formula	symmetry	system	functional	remark	calculated band-gap energy [eV]	experimental value
Au<sub>4</sub>InSn	C2	ε<sub>biax</sub> = +1.6% in the (001) plane	DFT (PBE)	-	0.0	-
ScPb2TaS6	Fm-3m	-	DFT (PBEsol)	doubtful: the gap is so narrow that the bands may be crossed or inverted	0.0	-
NbTiSe4	Pmn21	-	PW91	-	0.0	-
InGa4AlSb6	P3m1	-	PW91	-	0.0	-
CaSeO<sub>4</sub>	P6<sub>2</sub>22	cell parameters taken from CaSO<sub>4</sub>	HSE06@PBE	-	6.2	-
LuNi<sub>2</sub>B<sub>2</sub>C	I4/mmm	-	DFT-LDA	-	0.0	band gap = 0 eV (a metal, no gap)
Li<sub>2</sub>SrSnS<sub>4</sub>	I-42m	-	GW (G0W0 from PBEsol)	-	3.9	band gap = 3.1 eV (tetragonal)
Ba<sub>2</sub>AuSbTe<sub>4</sub>	Pmmm	-	LAK	-	0.0	-
AlF<sub>3</sub>	Pm-3m	optimized from Pm-3m input geometry	PW91	-	7.5	AlF3 (R-3c): band gap = 11.0 eV (approximate value)
ordered Cs<sub>0.25</sub>Rb<sub>0.75</sub>H	Pm-3m	-	DFT (PBEsol)	-	2.2	-
TiSn<sub>2</sub>GeO<sub>8</sub>	P-1	-	MS2	-	2.4	-
rhombohedral Sb<sub>2</sub>Se<sub>3</sub>	-	-	vdW-DF-C09	-	0.0	Sb2Se3 (orthorhombic, Pnma): band gap = 1.2 eV (0 K, approximate)
cubic perovskite CsPbF<sub>3</sub>	-	-	HSEsol	-	3.3	-
NaBiTe<sub>2</sub>	Fdd2	-	DFT (PBEsol)	-	0.6	-
GeSiS<sub>2</sub>Se<sub>2</sub>	P1	ordered, space group P1, 67% unlike pairs	optB88-vdW	-	1.5	-
ordered Ga<sub>0.5</sub>Al<sub>0.5</sub>N	P3m1	-	HSE06@PBE	-	3.7	-
α-LiAlO<sub>2</sub>	-	ε<sub>biax</sub> = +1% in the (0001) plane	DFT (PBEsol)	-	6.1	-
SiGe	P-6m2	-2% uniaxial strain along [11-20]	HSE06 hybrid DFT	-	0.8	Si0.5Ge0.5 (alloy, amorphous): optical gap = 1.43 eV (film, hydrogenated a-Si,Ge:H, about 50 at.% Ge, magnetron sputtered, Tauc plot)
AgZn3	P-6m2	+3.6% biaxial strain in the (0001) plane, other dimensions held	LDA (VWN)	-	0.0	unstrained Ag0.25Zn0.75 (alloy, P63/mmc): band gap = 0 eV (a metal, no gap)
ordered Hg<sub>0.5</sub>Zn<sub>0.5</sub>S	R3m	cell parameters taken from HgZnSe<sub>2</sub>	B3LYP	-	1.5	-
CoPt<sub>2</sub>NiAl<sub>4</sub>	Pm	-	DFT (PBEsol)	-	0.0	-
Zr3Si3N8	Imm2	-	HSE06@PBE	-	2.2	-
BaCdFeH<sub>6</sub>	F-43m	-	DFT (PBEsol)	-	1.5	-
Ag2ZnGeS4	#82	+1.5% biaxial strain parallel to (001), zero out-of-plane strain	HSE06@PBE	-	2.0	unstrained Ag2ZnGeS4 (tetragonal, I-42m): band gap = 2.5 eV